crystal	case	functional	remark	result
titanium at the asymmetric Σ9 (111)/(-1-15)[1-10] tilt boundary in face-centered cubic copper	solute concentration at the boundary of 1 atom/1.00 nm²	DFT-r2SCAN	only its sign was checked against measurements	change in ideal work of separation per segregant atom, Rice-Wang thermodynamic model, segregant remaining at its as-fractured site (negative if embrittling) 0.57 eV; change in work of separation per area, solute retained at the site exposed by cleavage 0.09 J m-2
F segregated at the Σ5 (310)[001] symmetric tilt grain boundary in bcc Mo	solute concentration at the boundary of 1 atom/0.78 nm²	RPBE	only its sign in r2SCAN was checked against measurements	change in ideal work of separation per segregant atom, Rice-Wang thermodynamic model, segregant at its most favourable site on either fracture surface (negative if embrittling) -3.65 eV